Y3InO (space group Pm-3m) by anisotropic Eliashberg theory in PBEsol -> superconducting temperature by anisotropic Eliashberg theory 0.1 K
trigonal Li2PdAt6 (space group P-31m, #162) by r2SCAN+rVV10 -> magnetic moment 0.00 μB/atom
rhombohedral CsTlTe (space group R3m, #160) by r2SCAN with spin-orbit coupling -> share of the conduction edge's spins on one axis in r2SCAN 50 %, spin splitting at the conduction edge in r2SCAN 144 meV, spin splitting at the valence edge in r2SCAN 295 meV, Rashba coefficient of the conduction edge in r2SCAN 1.28 eV Å, valley splitting of the valence edge in r2SCAN 295 meV
Cs2Sn2O3 (space group Pm-3m), no spin by r2SCAN+rVV10 -> formation energy -1.60 eV/atom
cubic Li3AuH (space group Pm-3m, #221) by PBEsol with the coupling to phonons -> Sommerfeld coefficient γ 4.21 mJ/(mol K²)
monoclinic copper scandium oxide (CuScO2) (space group P2/c, #13) by r²SCAN (remark: without LO-TO splitting) -> highest zone-center phonon 638 cm-1
tetragonal Cs2LiSbS4 (space group I-42m, #121) by r2SCAN+rVV10 -> lowest optical vibration at Γ 37 cm⁻¹, highest vibration at Γ, with the longitudinal shift 395 cm⁻¹, mean frequency of the polar vibrations 71 cm⁻¹
rhombohedral ZrMoC2 (space group R-3m, #166) by r²SCAN -> formation energy -0.49 eV/atom
rhombohedral CsAgF6 (space group R-3, #148) by r2SCAN+rVV10 -> volume 16.6 Å³/atom
tetragonal K2ZnGeSe4 (space group I-4, #82) by DD-r2SCANH with spin-orbit coupling -> calculated band gap 3.22 eV
orthorhombic NaZr2N3 (space group Immm, #71) by r²SCAN -> volume 12.3 Å³/atom
TaNbSn (space group Pnma) by r²SCAN -> magnetic moment 0.00 μB/atom
Li3AuN4 (space group R-3m) by r²SCAN -> volume 10.8 Å³/atom
Pa2CS3 (space group Ibam) by r2SCAN+rVV10 -> magnetic moment 0.00 μB/atom
hexagonal Hf2GeP (space group P63/mmc, #194) by r²SCAN -> magnetic moment 0.00 μB/atom
hexagonal BaHSI (space group P63mc, #186) by r2SCAN+rVV10 -> lowest optical vibration at Γ 34 cm⁻¹, highest vibration at Γ, with the longitudinal shift 2685 cm⁻¹, mean frequency of the polar vibrations 86 cm⁻¹
rhombohedral LiCu9Zn7Al2 (space group R3m, #160) by PBEsol -> formation energy -0.14 eV/atom
Na6HgCd (space group Fm-3m) by r²SCAN -> width of the hyperbolic range of photon energy 0.00 eV, chroma C* 4, lightness L* 93, redness a* 3, yellowness b* 3, least plasma energy over polarisations 3.94 eV
SrZnAsH (space group P3m1) by a calculation of effective masses (r2SCAN on HSE06's structure, without spin-orbit coupling) -> hole mass in the lightest direction 0.47 mₑ, hole mass in the heaviest direction 0.69 mₑ, density-of-states mass of the holes 0.49 mₑ, holes' distance to the next band at their edge 0.21 eV, holes' least distance to the next band, among the states near their edge 0.14 eV
rhombohedral Ac2BeSnO6 (space group R-3, #148) by r²SCAN -> magnetic moment 0.00 μB/atom
cubic TbPo (space group Fm-3m, #225) by r²SCAN -> formation energy -1.15 eV/atom
tetragonal Ba5Sn3 (space group I4/mcm, #140) by r2SCAN, from the Fermi surface -> mean plasma frequency 0.80 eV
orthorhombic K4H3(OH) (space group Fmm2, #42) by rev-vdW-DF2 -> magnetic moment 0.00 μB/atom
orthorhombic RbVO2F2 (space group Amm2, #38) by r²SCAN -> volume 14.9 Å³/atom